{"compound": "O vacancy near the SiO2 interface on the polar faces of 4H-SiC (model 3)", "system": "3.2 Å into a-SiO2 from interface 1, SiO2/4H-SiC(0001) (Si face), 2 Si neighbors", "method": "HSE06 hybrid DFT", "remark": "one site in one model; one charge is only metastable; this method missed its lab check", "(0/-1) charge transition level above the a-SiO2 VBM [eV]": 8.28, "EC − Et (0/-1, a-SiO2) [eV]": -0.81, "E(0/-2) − EV in terms of the 4H-SiC valence band edge [eV]": 4.62, "thermodynamic charge-transition level ε(0/-2) below the conduction-band minimum of 4H-SiC [eV]": -1.49, "(0/-2) charge transition level above the a-SiO2 VBM [eV]": 7.24, "EC − Et (0/-2, a-SiO2) [eV]": 0.24}
{"compound": "an N vacancy near the interface of SiO2 on GaN(1-100)", "system": "0.5 Å into the GaN from interface 1, at a site bonded to 3 Ga + 1 Si", "method": "HSE06 hybrid DFT", "remark": "one site in one model; includes a wider rearrangement of the stack; the carrier is trapped on other atoms nearby; this method missed its lab check", "(0/-1) charge transition level above the a-SiO2 VBM [eV]": 3.88, "EC − Et (0/-1, a-SiO2) [eV]": 3.60}
{"compound": "interface-adjacent O vacancy for o-HfO2(100) on a-SiO2", "system": "site 3.0 Å deep in the orthorhombic HfO2 layer from interface 2, bound to 4 Hf atoms", "method": "HSE06 hybrid DFT", "remark": "one site in one model; a metastable level; this method missed its lab check", "(0/-1) charge transition level above the a-SiO2 VBM [eV]": 5.77, "EC − Et (0/-1, a-SiO2) [eV]": 1.70, "thermodynamic transition level (-1/-2) with respect to the valence band maximum of orthorhombic HfO2 [eV]": 5.08, "depth of the (-1/-2) trap level below the conduction band edge of orthorhombic HfO2 [eV]": 0.95, "(-1/-2) charge transition level above the a-SiO2 VBM [eV]": 5.49, "EC − Et (-1/-2, a-SiO2) [eV]": 1.98}
{"compound": "interstitial O at the interfaces of SiO2 on both polar surfaces of Al0.25Ga0.75N", "system": "5.1 Å into the Al0.25Ga0.75N from interface 2, the N face, (000-1), of Al0.25Ga0.75N against SiO2, bonded to 2 Al + 2 Ga at charge +2, bonded to 3 Al at charge -2", "method": "HSE06 hybrid DFT", "remark": "one site in one model; includes a wider rearrangement of the stack; the defect moves or rebonds away from this site; this method missed its lab check", "(+1/0) charge transition level above the a-SiO2 VBM [eV]": 2.55, "EC − Et (+1/0, a-SiO2) [eV]": 4.92}